Computed values

diamond cubic Si [Fd-3m], Bi on Si's site next to a vacancy of Si, charge 0, spin 1/2, about Cs symmetry, nucleus: Si with 4 Si at 2.36 Å, 3.83 Å from the atom with the most spin, mean of 2 alike / PBEsol on HSE06 geometries (remark: the ground state is unsure; may be spin-contaminated; the isotropic part lacks core polarization) / ²⁹Si isotropic hyperfine coupling constant: -13.2 MHz / A$_{dip}$(²⁹Si) (A∥ = A$_{iso}$ + 2A_dip): -3.23 MHz
4H-SiC [P63mc], As on Si's site next to vanadium (V, which isn't a vacancy) on Si's site, 4H polytype, charge +1, spin 1/2, on the hexagonal site of Si and the quasi-cubic site of Si, about Cs symmetry, nucleus: Si with 4 C at 1.86 to 1.89 Å, 3.11 Å from the atom with the most spin, mean of 2 alike / DFT-HSE06 (remark: the isotropic part lacks core polarization) / ²⁹Si isotropic hyperfine coupling constant: -25.5 MHz / A$_{dip}$(²⁹Si) (A∥ = A$_{iso}$ + 2A_dip): -1.73 MHz